{"formula": "Cd2SnSiP4", "sg": "I-4", "case": "In on Cd's site, site 2a at 0 0 0", "xc": "HSE06", "trap level E_t − E_v (+/0) [eV]": 1.94, "trap depth E_c − E_t (+/0) [eV]": 0.01}
{"formula": "Au1 K1 S5", "sg": "No. 72", "case": "(110) facet, outermost layer 2 S, subsurface a half-occupied layer of K and S, from the bulk band edges", "xc": "HSE06", "VBM depth below vacuum [eV]": 5.52}
{"formula": "Ba3SrTa2O9", "sg": "P-3m1", "case": "(0001) surface, ending in half a plane of Sr over Ba, from the bulk band edges", "xc": "HSE06", "VBM depth below vacuum [eV]": 3.43}
{"formula": "Cd1 Te2 Zn1", "sg": "No. 156", "case": "Cd_Zn, growth conditions most conducive to defect formation", "xc": "r2SCAN+rVV10 with HSE06 band edges", "formation energy (charge 0, Fermi level at VBM) [eV]": -0.09}
{"formula": "β-gallium sesquioxide", "case": "S_O-In_Ga", "xc": "r2SCAN", "trap level E_t − E_v (2+/0) [eV]": 0.68}
{"formula": "Al4 Au1 Ge2 Sc1", "sg": "No. 166", "case": "(101̄4) facet, outermost layer Al, subsurface Al and Ge", "xc": "r2SCAN", "mean in-plane tensile surface stress [N/m]": 1.2}
{"formula": "Ge4 S1 Se3", "sg": "No. 2", "case": "S_Ge, 2i Wyckoff site with reduced coordinates (0.24, 0.87, 0.38)", "xc": "HSE06", "trap level E_t − E_v (0/2-) [eV]": 0.68, "trap depth E_c − E_t (0/2-) [eV]": 0.79}
{"formula": "As2 Mo1 V1", "sg": "No. 26", "case": "(010) facet, outermost layer As, subsurface V", "xc": "r2SCAN", "work function [eV]": 4.86}
{"formula": "fresnoite (Ba₂TiSi₂O₈)", "xc": "r2SCAN", "energy above the hull (EAH) [meV atom⁻¹]": 0.0, "cohesive energy per atom [eV atom⁻¹]": 6.43, "density [g/cc]": 4.41, "experiment": "density = 4.446 g/cm³ (fresnoite, tetragonal, single crystal)"}
{"formula": "rock salt baria", "case": "(110) facet, outermost layer BaO, subsurface BaO, from the bulk band edges", "xc": "HSE06", "VBM depth below vacuum [eV]": 3.80, "experiment": "BaO (Fm-3m): ionisation energy = 5 eV (photoemission threshold)"}
{"formula": "Cu2 Gd1 Sn2", "sg": "No. 129", "case": "(001) facet, outermost layer Gd, subsurface Sn and, on the other side, outermost layer Cu, subsurface 2 Sn", "xc": "r2SCAN", "mean specific surface energy [J m-2]": 0.99, "mean tensile surface stress τ (in-plane average) [N/m]": -0.2}
{"formula": "ZnTe (zinc telluride)", "case": "diffusion of interstitial Mo, zinc-blende, net charge 0", "xc": "RPA+ on HSE06's orbitals", "remark": "The search reached its limit of time before it had tried every likely hop, so a lower path is likelier than usual; At the highest saddle the closed shell isn't the lowest electronic state; If the spin changes on the way, to 4 unpaired electrons, the barrier in r2SCAN could be as low as 0.58 eV; If the spin changes on the way, to 4 unpaired electrons, the barrier in HSE06 could be as low as 0.59 eV; If the spin changes on the way, to 2 unpaired electrons, the barrier in r2SCAN in the smaller cell could be as low as 1.16 eV; this method missed its lab check", "barrier to long-range migration in 3D [eV]": 2.02}
{"formula": "Au3 P7 Sn1", "sg": "No. 11", "case": "N_P, 4f position, fractional coordinates 0.17, 0.08, 0.83, optimal growth conditions for forming this defect", "xc": "r2SCAN with HSE06 band edges", "defect formation energy at mid-gap [eV]": 1.71}
{"formula": "Zr₃AlC₂ MAX phase", "case": "dilute O_C", "xc": "r2SCAN", "E_sol at the solubility limit [eV]": 0.23, "volume change ΔV [Å³ per solute atom]": -4.4}
{"formula": "T2-MgAl2C2", "sg": "P-3m1", "case": "B on C's site", "xc": "HSE06", "trap level E_t − E_v (+/0) [eV]": 0.18, "trap depth E_c − E_t (+/0) [eV]": 2.32, "trap level E_t − E_v (0/-) [eV]": 0.46, "trap depth E_c − E_t (0/-) [eV]": 2.04}
{"formula": "Hf1 N2 Zr1", "sg": "No. 166", "case": "(0001) facet, outermost layer a half-occupied layer of Hf, subsurface N", "xc": "r2SCAN", "surface energy [J m-2]": 3.01}
{"formula": "Au1 F6 Zr1", "sg": "No. 2", "xc": "r2SCAN+rVV10", "total magnetic moment per atom [Bohr magnetons per atom]": 0.00}
{"formula": "PrOBr", "sg": "P4/nmm", "case": "Br vacancy", "xc": "r2SCAN+rVV10 with HSE06 band edges", "N_unpaired (q = +1)": 0.00, "N_unpaired (q = 0)": 1, "N_unpaired (q = -1)": 0.00}
{"formula": "Cu2InGaTe2Se2", "sg": "C2", "case": "N on Te's site", "xc": "DD-RSH-CAM", "trap level E_t − E_v (0/-) [eV]": 0.03, "trap depth E_c − E_t (0/-) [eV]": 1.26}
{"formula": "YBO₃ (yttrium orthoborate)", "sg": "No. 63", "case": "(110) facet, outermost layer O, subsurface B and Y₂BO₅, from the bulk band edges", "xc": "r2SCAN", "CBM depth below vacuum [eV]": 0.56}
{"formula": "sulvanite (Cu₃VS₄)", "case": "Sᵢ, growth conditions most conducive to defect formation", "xc": "r2SCAN with HSE06 band edges", "defect formation energy at mid-gap [eV]": 1.84}
{"formula": "double perovskite Ca₂NiWO₆", "xc": "r2SCAN+U", "E_form [eV atom⁻¹]": -2.63}
{"formula": "Ba1 Mg2 O7 Ti2", "sg": "No. 44", "case": "(100) facet, outermost layer Ba1 Mg2 O7 Ti2, subsurface Ba1 Mg2 O7 Ti2", "xc": "r2SCAN", "surface energy [J m-2]": 0.95}
{"formula": "Ca3 O7 Ti2", "sg": "No. 36", "case": "Va_Ti, growth conditions most conducive to defect formation", "xc": "r2SCAN with HSE06 band edges", "remark": "further charges may be stable", "defect formation energy at mid-gap [eV]": 3.69}